Compound, Space group, Case, Method, Result
NaBaHgBi, F-43m, +1% biaxial strain in the (111) plane, SCAN0, computed smallest direct gap 1.728 eV
MoLiK₂O₃F₃, R3, -, DFT (r2SCAN), computed smallest direct gap 4.391 eV
cyclododecasulfur (sulphur), -, pressurized to 1.5 GPa, rev-vdW-DF2, computed smallest direct gap 1.893 eV
CdZn₃Mg₄Se₈, C2, +1.5% strain applied along the [001] axis, DFT (r2SCAN), computed smallest direct gap 2.390 eV
B1 potassium hydride, -, -, GW (G0W0 from PBE), computed smallest direct gap 6.092 eV
Hf₃Ba₄O₁₀, I4/mmm, -, MGGAC, computed smallest direct gap 4.505 eV
C4Cl3CoO4Pb, R3, on the lattice of C4Cl3CoO4Ge, HISS, computed smallest direct gap 4.188 eV; directionally averaged hole effective mass (harmonic mean) 3.461 m_0
CH₃N₃O₂S, P-1, -, TM, computed smallest direct gap 4.498 eV